First-principles data

* am-InGaZnO4, Ga atom (neighbours O at 1.83, 1.84 and 1.86 Å; H at 1.59 Å; nearest metal Zn at 2.91 Å; 1.59 Å from the defect) at an O vacancy holding one H (charge -1; as H on metal; the missing O was bonded to 1 In, 1 Ga and 1 Zn; nearest metals Ga at 1.8 Å, Zn at 2.1 Å, In at 2.6 Å, Zn at 2.7 Å and Zn at 3.3 Å): r2SCAN ΔSCF (remark: not checked against measurements; a learned potential made the glass; it may ionize in a larger cell; metals trap two of the electrons, and in HSE06 such forms are almost never as stable as charge +1; includes a lasting rearrangement of the glass; without the cell's charged background, about 0.2 eV higher per unit of positive charge) EB(Ga 2p) − ⟨EB(Ga 2p, defect-free film)⟩ -0.03 eV